## MgTi4O8 in F-43m
HISS results
computed band gap: 0.00 eV

## NaBa4Ta3O12 in Im-3m
HSE06 results
computed band gap: 4.69 eV

## orthorhombic WV2IrO8 (tungsten vanadium iridium oxide) in Imm2, orthorhombic, (010) facet, 9.9 Å slab
PBEsol results
computed band gap: 0.00 eV

## MnCoGe in P63/mmc, (10-10) surface, 10.4 Å film
HISS results
computed band gap: 0.00 eV